First-principles data

[PBEsol] Ni6ScGe4 (space group P-6m2), In_Ge defect (9-fold site), 1 in 12: substitution energy E_sub = 1.65 eV